a-SiO₂ with a surface OH coverage of 4.1 per nm², reaction [CHO2]* + MoO2Cl2 → Cl* + [CHO2]MoO2Cl at a full inhibitor layer of HCOOH (bound by HCOOH + OH* → CHO2* + H2O; 4.1 per nm²), less one molecule per cell,, supercell area 1.45 nm², p_gas = 10 Pa / transition-state theory on rev-vdW-DF2//r²SCAN+rVV10 (remark: not checked against measurements; one patch of a glass that a learned potential made; the slab has a lower form; with estimated vibrations) / log10 of the rate constant of the reaction from the adsorbed state in s⁻¹ (400 °C) 0.3